1. (010) WMoSi$_4$ surface in Cmmm, 7.9 Å thick layer: PBE surface formation energy 2.33 J m⁻²